First-principles data

Compound	Space group	Method	Result
K3Zn3As2P	Cmcm	the study of doping limits (r2SCAN, against HSE06's band edges)	p-type doping limit above the VBM -0.80 eV; E_C − E_F at the n-type doping limit -0.46 eV
CsTh2Te3	P-3m1	r²SCAN	formation energy per atom -1.38 eV per atom
Na-Pd-In compound NaPdIn2	Fm-3m	r²SCAN	net spin moment 0.00 μB/atom
Zr2SiAsSe2	P21/m	r²SCAN	bulk modulus K 100 GPa
NaGdZn2N16H32Cl8	P2/m	a learned potential, harmonic, on a structure that the potential relaxed and DFT didn't	lowest zone-center optical phonon frequency (MLIP, imaginary shown as negative) -55 cm^-1; highest zone-centre mode wavenumber from an ML force field neglecting LO/TO splitting 3558 cm^-1; minimum phonon frequency over cell-doubling q-points with a machine-learned interatomic potential (negative values denote imaginary frequencies) -60 cm^-1; wavenumber of the largest imaginary mode from a machine-learned force field (written as negative, 0 if absent) -60 cm^-1; phonon ω_max (MLIP) 3558 cm^-1
Nb2SeS5	P-1	r2SCAN+rVV10	cell volume per atom 19.9 A^3/atom
VSb2I2	P-3m1	r2SCAN+D3	formation energy per atom -0.46 eV per atom
LiBeN	F-43m	r²SCAN	calculated energy band gap 3.41 eV
(11-20)-oriented Pd3Au3Zn2Ga2Al2 surface	P-3m1	r²SCAN	surface formation energy 0.91 J m-2
V-In compound V13In2	P4/mmm	r²SCAN	density 6.52 g/cm³; atomization energy per atom 4.38 eV per atom; DOS(E_F) 0.98 per eV per atom
MoNi14Si	Pmmm	r²SCAN	maximum atomic magnetic moment μ_max 0.86 Bohr magnetons; saturation magnetic polarisation J_s 0.44 T; magnitude of the spin polarization at the Fermi level 66 %; energy gain of the FM state over the most stable alternative spin configuration 5.4 meV per magnetic atom
MgPH	C2	HSE06	calculated smallest direct gap 3.32 eV